missing O atom with N added, near the boundary of amorphous Al2O3 on amorphous In3GaZn2O8, 0.4 angstroms inside the Al2O3 (amorphous) from interface 2 by r2SCAN (remark: one site in one model; includes a wider rearrangement of the stack; an unsure charge correction; the same calculation in HSE06 missed its lab check) => transition level above valence band of amorphous In3GaZn2O8 (+5/+4) 0.29 eV
gallium on the hafnium site near the interface of a-HfO2 on a-In3GaZn2O8, 1.2 Å from interface 2 in a-HfO2, coordinated by 6 O by TASK (remark: one site in one model; involves a charge at which the stack's own anions bond to each other; the same calculation in HSE06 missed its lab check) => transition level above valence band of amorphous In3GaZn2O8 (+1/-1) 0.57 eV